Computed values

Task: estimate the DD-RSH-CAM result for a germanium-on-gallium substitution in zinc blende GaSb.
Answer: shortest Ge–Sb separation, defect charge +1 2.65 angstrom, displacement of Ge from the lattice site in charge state +1 0.02 angstrom, shortest Ge–Sb separation, defect charge 0 2.68 angstrom and displacement of Ge from the lattice site in charge state 0 0.07 angstrom